Simulation summary

r2SCAN+rVV10 predicts that tetragonal HgNbSe₃ (space group P4/nmm, tetragonal) has a formation enthalpy of -0.43 eV atom⁻¹. r2SCAN meta-GGA predicts that monoclinic AlOsO₄ (space group C2/m, monoclinic) has a formation enthalpy of -2.02 eV atom⁻¹. r2SCAN meta-GGA predicts that Sr2Fe2As3P (space group Pm) has a formation enthalpy of -0.78 eV atom⁻¹. HSE06 hybrid DFT predicts that Ni3Pt2Cm4Hf5Ge4As2F10 (space group R3m) has a formation enthalpy of -2.35 eV atom⁻¹.